Calculations on the band of the symmetric Ru-C stretch of C bonded to O and Ru (one mode per cell) at the reacting site after the step O-H* + RuCpEt(CO)2 → O-Ru(C5H5)(CO)2* + C2H6 on α-cristobalite SiO2(101) with 4.9 single silanols per nm² (1.6 nm² cell) with r2SCAN+rVV10 (remark: the product may have lower forms) yield an average length of the stretching bonds of 1.868 angstrom and a Cartesian interatomic force constant along the bond of 12.3 eV/Å².